Computed values

4H-Ge (P6$_{3}$/mmc), +2% uniaxial strain along [0001] | DFT-r2SCAN | ΔE vs. the undeformed cell: 4.213 meV per atom | applied uniaxial stress (σ > 0 for tension): 3.018 GPa
tetragonal Al$_{2}$Te$_{3}$ (I4$_{1}$md), +2.4% uniaxial strain along [110] | DFT-r2SCAN | ΔE vs. the undeformed cell: 1.200 meV per atom | applied uniaxial stress (σ > 0 for tension): 0.475 GPa
monoclinic C$_{5}$H$_{4}$N$_{2}$O$_{2}$ (P2$_{1}$/m), -3% uniaxial strain along [010] | r2SCAN+D3(BJ) | ΔE vs. the undeformed cell: 0.717 meV per atom | applied uniaxial stress (σ > 0 for tension): -0.846 GPa
cubic Ag$_{3}$TlZrS$_{4}$ (P$\bar{4}$3m), -0.5% biaxial strain in the (001) plane | SevenNet-l3i5 (machine-learned potential) | ΔE vs. the undeformed cell: 0.184 meV per atom | ⟨σ$_{∥}$⟩ (tension positive): -0.207 GPa